Simulation summary

Ba2AgSb (space group Fm-3m), +1.12% shear strain between [110] and [001]
functional: DFT-PBE
remark: without LO-TO splitting
ω$_{max}$(Γ): 89 1/cm

TiMoB$_4$ (space group #47)
functional: MACE-MPA-0 (machine-learned potential)
formation energy from the elements: -0.7 eV atom⁻¹

ordered W$_{0.5}$Mo$_{0.5}$Te$_2$ (space group #187)
functional: rev-vdW-DF2
average volume per atom: 26 A^3/atom

Ni2OSe (space group R-3m)
functional: revPBE
remark: without LO-TO splitting
ω$_{max}$(Γ): 259 1/cm